Calculated properties

compound & space group & system & theory & remark & result & experiment \\
\hline
Ti$_7$VSi$_8$ & Pmmm, #47 & Ge$_\text{Si}$ (next to 4 Si, 7 Ti and 1 V), sublattice concentration 1/16 & PBEsol & - & DOS near E$_F$ (about ±0.4 eV) 0.630 states/eV per atom & - \\
ZrCoGa$_2$ & Cmcm, #63 & neutral N$_\text{i}$, 32-site supercell, all Δμ = 0 relative to the elemental phases & PBEsol & - & energy of formation 0.1 eV & - \\
HgSbAs(11-20) surface & P3m1, #156 & 4.0 Å slab & BEEF-vdW & - & VBM depth below vacuum 4.7 eV & - \\
NaAgN$_2$O$_4$(010) surface & Fdd2, #43 & 8.3 Å slab & HSE06 & - & VBM depth below vacuum 7.3 eV & - \\
TaNiSi & Pnma, #62 & - & HISS & - & DOS near E$_F$ (about ±0.4 eV) 0.344 states/eV per atom & - \\
KHSe$_3$(100) surface & P-1, #2 & 18.9 Å slab & PBEsol & - & VBM depth below vacuum 4.7 eV & - \\
LaAgOSe(100) surface & P4/nmm, #129 & 10.2 Å slab & HISS & - & VBM depth below vacuum 4.3 eV & - \\
Pd$_2$CuIn(11-20) surface & P3m1, #156 & 8.7 Å slab & SCAN+rVV10 & - & DOS near E$_F$ (about ±0.2 eV) 0.419 states/eV per atom & - \\
TaIr & Pmma, #51 & Pb$_\text{Ir}$ (site 2 of 2), sublattice concentration 1/12 & r2SCAN+SOC & - & DOS near E$_F$ (about ±0.4 eV) 0.713 states/eV per atom & - \\
Hf$_2$Sn & I4/mcm, #140 & - & PET-OMAD-S (machine-learned potential) & - & bulk modulus 116 GPa & - \\
MgSc$_3$Ru$_2$ & P4/mmm, #123 & Ir$_\text{Ru}$, sublattice concentration 1/8 & r2SCAN & - & unit cell dimension a 3.235 Å; c lattice constant 10.84 Å; average of the 8 shortest interatomic distances from the doping site 2.774 Å; ΔV$_{atom}$/V$_{atom}$ 0.120 % & - \\
HfZrAg & P4/mmm, #123 & - & PET-MAD-S 1.6 (machine-learned potential) & - & volume per atom 21 Å3/atom & - \\
Y$_3$PdAg$_2$ & P-3m1, #164 & Pt$_\text{Pd}$, sublattice concentration 1/6 & r2SCAN & - & substitution energy -1.0 eV & - \\
Rb$_4$PtAs$_2$ & R-3m, #166 & Sn$_\text{As}$, sublattice concentration 1/8 & r2SCAN & - & substitution energy 1.1 eV & - \\
MnSnSe$_4$ & P2/m, #10 & sheet, 1L nanosheet & HSE06 & - & highest spin magnetic moment among all atomic sites 3.749 μB & - \\
InGa$_2$Te$_3$ & - & sheet & HSE03 & - & theoretical largest gap near E$_F$ 2.017 eV; theoretical highest occupied to lowest unoccupied eigenvalue gap 2.017 eV & - \\
ScAl$_2$B$_3$N$_6$ & Cm, #8 & Sn$_\text{Al}$ (site 2 of 2), sublattice concentration 1/6 & PET-OMat-S+D3(BJ) (machine-learned potential) & - & substitution energy 4.9 eV & - \\
(110)-oriented Heusler InPd2Dy surface & - & 4.7 Å thin film & PBEsol+SOC & - & surface formation energy 0.9 J m-2 & - \\
SrInN & - & (100) film, thickness ≈ 10 Å, indices referred to the ordered cell, Li substituted for the outermost In & HSE06 & doubtful: the run may have ended in a false, metastable or unconverged electronic or spin state & DOS near E$_F$ (about ±0.2 eV) 0.486 states/eV per atom & - \\
Pt3Ag & P-6m2 & neutral Pt vacancy (next to 3 Ag and 9 Pt), 36-atom cell & HSE12s & - & DOS near E$_F$ (about ±0.4 eV) 0.684 states/eV per atom & - \\
U$_2$Ir$_2$Sn & P4/mbm, #127 & neutral V$_\text{U}$, 30-site supercell, all Δμ = 0 relative to the elemental phases & PBEsol & - & energy of formation 2.3 eV & - \\
FrK$_2$As & Fm-3m, #225 & - & r2SCAN & - & theoretical band gap E$_g$ 1.1 eV & - \\
cuprite dicopper oxide & - & Be$_\text{Cu}$, 3.12% Be doping & HSE06 & - & theoretical largest gap near E$_F$ 1.685 eV; theoretical highest occupied to lowest unoccupied eigenvalue gap 0.000 eV & undoped Cu2O (cuprite, Pn-3m): band gap = 2.17 eV \\
FeB-type TiSi & Pnma & Sb substituting for Ti, 1 in 16 & vdW-DF-cx & - & DOS near E$_F$ (about ±0.4 eV) 0.496 states/eV per atom & - \\